Calculated properties

- monoclinic RbTlAgBr6 in C2: r2SCAN+rVV10 shifted to the HSE06 gap refractive index at long wavelengths 2.12, electronic permittivity 4.49, refractive index at 589 nm 2.55, birefringence at long wavelengths 0.349, birefringence at 589 nm 1.030, onset of direct absorption at 1 per μm 1.30 eV